Calculated properties

Q: What does PBEsol give for ZrHf4N5 (space group Immm, #71)?
A: The density of states within about 0.2 eV of the Fermi energy is 0.287 states/eV per atom.

Task: estimate the PBE result for InGa2P3 (space group R3, #146) (under 4.5 GPa).
Answer: calculated E_g^dir 1.058 eV

Q: What does GW (G0W0@PBEsol) give for ZrHfO4 (space group P-4m2, #115)?
A: The calculated band gap is 6.0 eV.

Task: estimate the PET-OMat-S (machine-learned potential) result for LaLi6Sc (space group R-3m, #166).
Answer: average volume per atom 23 Å³ per atom

Task: estimate the MACE-MPA-0 (machine-learned potential) result for Ga5ScN6 (space group R3).
Answer: average volume per atom 12 Å³ per atom

Task: estimate the PBEsol result for Cd2SSe (space group P3m1, #156) ((0001)-plane biaxial strain: +1.5%) (remark: without LO-TO splitting).
Answer: highest-frequency Γ mode without LO–TO splitting 257 1/cm

Task: estimate the PBEsol result for SnSi2C3 (space group Cmc21).
Answer: longitudinal wave velocity of the polycrystalline aggregate 8.856 km/s, transverse elastic wave velocity in the polycrystal 5.434 km/s and Debye temperature from elastic constants 781.8 K

Q: What does optB88-vdW give for a two-dimensional crystal of palladium ditelluride (remark: doubtful)?
A: The electron band mass is 1.12 m_e.

Q: What does PBEsol give for TaNbNi2Al4 (space group Cm, #8) (under 5 GPa)?
A: The longest Ta–X distance (X = first-shell neighbor) is 2.776 Å and the (V − V_0)/V_0 is -3.023 %.

Task: estimate the PBEsol result for Ga2AlAs3 (space group Imm2, #44) ((001)-plane biaxial strain: -1%).
Answer: min. optical phonon freq. at Γ (imag. as negative) 74.25 1/cm

Q: What does PBE give for In4PAs2Sb (space group Cm, #8) (remark: doubtful: it includes the strain energy of another functional's geometry)?
A: The formation energy per atom is -0.2 eV/atom.

Q: What does GW (G0W0@PBE) give for rutile titania (space group P42/mnm, #136)?
A: The calculated band gap is 3.1 eV.
Measurements on it find a band gap of 3.0 eV (rutile, direct).

Task: estimate the PBEsol result for Li2MgMn3O8 (space group R-3m, #166) (+2.4% uniaxial strain parallel to [0001]).
Answer: calculated band gap 0.8 eV

Task: estimate the PBE result for SrAl2Si2 (space group P-3m1, #164).
Answer: density of states within about 0.2 eV of the Fermi energy 0.136 states/eV per atom

Task: estimate the PBE+U result for Rb2CrGe3O9 (space group R3, #146).
Answer: a-axis length 10.36 Å and c 16.08 Å

Task: estimate the r²SCAN result for Ta2TiC3 (space group P-3m1, #164) (remark: doubtful: the average over energy may be far from the value at the Fermi level itself, and can even change the other way).
Answer: density of states within about 0.2 eV of the Fermi energy 0.306 states/eV per atom